First-principles data

When a sheet of In3Ga3S2Se4 [Cm] (1 layer) is calculated with PBEsol+D3(BJ) (remark: doubtful), the ionization potential (IP) is 5.81 eV.